Formula, System, Method, Remark, Result
"bare CoSi2(111), ending in a Si-Co-Si trilayer", "surface Co atom (bonded to 7 Si, and to P of the adsorbate; 0.2 Å below the adsorbate-free surface's top heavy atom) beside intact adsorbed PCl3, coverage 0.91 per nm²", PBEsol ΔSCF on r2SCAN+rVV10 geometries, "its lab check passed, but had no case like this; at best metastable, as a reacted form is lower", Co 2p3/2 BE shift from the substrate signal 0.17 eV
bare (0001)-oriented cobalt surface, "surface Co atom (bonded to 9 Co, and to 2 C and Ru of the adsorbate; 0.1 Å above the adsorbate-free surface's top heavy atom) beside intact adsorbed (benzene)(1,3-cyclohexadiene)ruthenium, surface coverage 1.19 nm⁻²", r2SCAN ΔSCF on r2SCAN+rVV10 geometries, "its lab check passed, but had no case like this; partly dissociated, with a bond stretched by over 18%; about the mean of a spin-split line", Co 2p3/2 BE shift from the substrate signal 0.08 eV; ΔBE_initial(Co 2p3/2) vs. substrate peak -0.11 eV; final-state component of the Co 2p3/2 CLS (referenced to the substrate line) 0.19 eV
bare (110)-oriented tungsten surface, "Co atom (in C5H5Co; bonded to 5 C, and to 4 W of the surface) of the adsorbed product of the step CoCp2 → Co(C5H5)* + C5H5*, surface coverage 0.88 nm⁻²", r2SCAN ΔSCF on r2SCAN+rVV10 geometries, not checked against measurements; the product may have lower forms; less sure for a transition metal in a compound, "core-level Co 2p3/2 binding-energy shift (relative to Co bonded to 7 C in gaseous CoCp(CO)2, after adding the adsorbate-free surface's work function) -2.88 eV; initial-state part of the Co 2p3/2 shift (relative to Co bonded to 7 C in gaseous CoCp(CO)2, after adding the adsorbate-free surface's work function) 0.33 eV; final-state (screening) part of the Co 2p3/2 shift (relative to Co bonded to 7 C in gaseous CoCp(CO)2, after adding the adsorbate-free surface's work function) -3.21 eV"
bare Cu(111), "Co atom (bonded to 4 C, and to 3 Cu of the surface; one of 2 alike) of intact adsorbed dicobalt hexacarbonyl tert-butylacetylene, coverage 0.67 per nm²", PBEsol ΔSCF on r2SCAN+rVV10 geometries, "not checked against measurements; partly dissociated, with a bond stretched by over 18%; less sure for a transition metal in a compound", "core-level Co 2p3/2 binding-energy shift (relative to Co bonded to 5 C and Co in gaseous CCTBA, after adding the adsorbate-free surface's work function) -2.52 eV"